First-principles data

DFT-r2SCAN gives NbSbO4 in #52 (remark: has imaginary modes) an electronic dielectric constant of 5.51, an index of refraction (n) of 2.35, a birefringence of 0.055, a sub-gap reflectivity R of 0.162, an electronic part of the polarisability (α_el) of 11.9 Å³ per formula unit and a highest polar longitudinal optical phonon frequency of 818 cm^-1. In experiments on NbSbO4 (stibiocolumbite, Pna21), the refractive index is 2.419 (at 589 nm, middle principal value, natural mineral, may contain Ta). DFT-r2SCAN predicts that Ca4AsPO in #107 has an electronic dielectric constant of 6.70, an ionic dielectric constant ε_ion of 16.6, an index of refraction (n) of 2.59, a birefringence of 0.088, a sub-gap reflectivity R of 0.196 and an electronic part of the polarisability (α_el) of 24.2 Å³ per formula unit. DFT-HSE06 gives BaAg2S2 in P-3m1 an electronic dielectric constant of 5.94, an index of refraction (n) of 2.44, a birefringence of 0.009, a sub-gap reflectivity R of 0.175 and an electronic part of the polarisability (α_el) of 17.9 Å³ per formula unit. DFT-r2SCAN predicts that CuCoGeS4 in Imma has an electronic dielectric constant of 13.1, an ionic dielectric constant ε_ion of 3.00, an index of refraction (n) of 3.62, a birefringence of 0.019, a sub-gap reflectivity R of 0.322 and an electronic part of the polarisability (α_el) of 21.9 Å³ per formula unit. DFT-HSE06 predicts that BaYCuSeS2 in Cmcm has an electronic dielectric constant of 5.71, an index of refraction (n) of 2.39, a birefringence of 0.151, a sub-gap reflectivity R of 0.168 and an electronic part of the polarisability (α_el) of 21.5 Å³ per formula unit. DFT-HSE06 gives pyrochlore Dy2Tc2O7 an electronic dielectric constant of 5.26, an index of refraction (n) of 2.29, a birefringence of 0.000, a sub-gap reflectivity R of 0.154 and an electronic part of the polarisability (α_el) of 18.6 Å³ per formula unit. DFT-r2SCAN gives Ba2Mg12Ge7 in P-3 (remark: has imaginary modes) an electronic dielectric constant of 20.4, an index of refraction (n) of 4.52, a birefringence of 0.222, a sub-gap reflectivity R of 0.406, an electronic part of the polarisability (α_el) of 97.9 Å³ per formula unit and a highest polar longitudinal optical phonon frequency of 311 cm^-1. DFT-HSE06 gives CaHfO3 in R-3 an electronic dielectric constant of 3.51, an index of refraction (n) of 1.87, a birefringence of 0.095, a sub-gap reflectivity R of 0.092 and an electronic part of the polarisability (α_el) of 7.33 Å³ per formula unit. DFT-HSE06 predicts that ilmenite NiTiO3 in #148 has an electronic dielectric constant of 5.14, an index of refraction (n) of 2.27, a birefringence of 0.151, a sub-gap reflectivity R of 0.150 and an electronic part of the polarisability (α_el) of 7.01 Å³ per formula unit. DFT-r2SCAN predicts that BaZn2(BO3)2 in #19 has an electronic dielectric constant of 3.06, an ionic dielectric constant ε_ion of 8.12, an index of refraction (n) of 1.75, a birefringence of 0.050, a sub-gap reflectivity R of 0.074 and an electronic part of the polarisability (α_el) of 13.5 Å³ per formula unit. DFT-HSE06 gives SrMgCo(PO4)2 in #2 an electronic dielectric constant of 2.81, an index of refraction (n) of 1.68, a birefringence of 0.035, a sub-gap reflectivity R of 0.064 and an electronic part of the polarisability (α_el) of 13.8 Å³ per formula unit. r²SCAN and HSE06 predicts that Sr3IrO6 in #14 has an electronic dielectric constant of 4.59, an ionic dielectric constant ε_ion of 11.6, an index of refraction (n) of 2.14, a birefringence of 0.048, a sub-gap reflectivity R of 0.132 and an electronic part of the polarisability (α_el) of 19.1 Å³ per formula unit. DFT-HSE06 gives C14H8N2O6U in #2 an electronic dielectric constant of 3.54, an index of refraction (n) of 1.88, a birefringence of 0.737, a sub-gap reflectivity R of 0.093 and an electronic part of the polarisability (α_el) of 36.5 Å³ per formula unit. r²SCAN and PBEsol+U predicts that AgCrSnS3 in #63 has an electronic dielectric constant of 13.6, an ionic dielectric constant ε_ion of 8.57, an index of refraction (n) of 3.68, a birefringence of 0.256, a sub-gap reflectivity R of 0.328 and an electronic part of the polarisability (α_el) of 24.4 Å³ per formula unit. DFT-r2SCAN gives WO3 in #19 an electronic dielectric constant of 5.35, an ionic dielectric constant ε_ion of 29.4, an index of refraction (n) of 2.31, a birefringence of 0.300, a sub-gap reflectivity R of 0.157 and an electronic part of the polarisability (α_el) of 7.51 Å³ per formula unit. In experiments on WO3 (P21/c), the electronic permittivity is 5 (300 K), the refractive index is 2.3 and the size of the birefringence is 0.42 (single crystal, 298 K, maximum birefringence, modified Chaulnes method). DFT-HSE06 gives CsFe2Se3 in Cmcm an electronic dielectric constant of 6.01, an index of refraction (n) of 2.45, a birefringence of 0.601, a sub-gap reflectivity R of 0.177 and an electronic part of the polarisability (α_el) of 24.6 Å³ per formula unit.